DFT results

* NbMo2ReTe8 (Pmm2), tellurium-site bismuth (site 4 of 4), 1 in 32: rVV10 computed largest energy gap near the Fermi level 0.279 eV, computed HOMO-LUMO gap 0.000 eV